DFT results

GaSbOS2 (space group P4/nmm, #129) by rMS-RPBEl (remark: doubtful: it includes the strain energy of another functional's geometry) → E_form -0.34 eV/atom
ZrHfO4 (space group I41/a) by hybrid DFT (HSE06) → computed energy gap 5.96 eV
Hg2CuSbS4 (space group I-42m, #121) by r2SCAN+SOC → average electron effective mass 0.46 m0
MgLi2SnTe4 (space group I-4, #82) by hybrid DFT (HSE06) (remark: doubtful) → average electron effective mass 0.46 m0
NaMnSb (space group P4/nmm, #129) by B3LYP → volume per atom 27.8 Å³ per atom
ordered Ga0.6Al0.4Bi (space group C2, #5) by DFT (r2SCAN) → computed energy gap 0.00 eV
AgAuO2 (space group Pmmm, #47) by DFT (LDA) → density of states within about 0.2 eV of the Fermi energy 0.451 states/eV per atom, mean Fermi velocity ⟨v_F⟩ 3.132 10⁵ m/s, Drude plasma energy ħω_p averaged over directions 3.134 eV, ρ × λ (directional average) 17.47 10⁻¹⁶ Ω m²
Y4GeO8 (space group C2/m, #12) by DFT (LDA) (remark: doubtful: it includes the strain energy of another functional's geometry) → E_form -3.54 eV/atom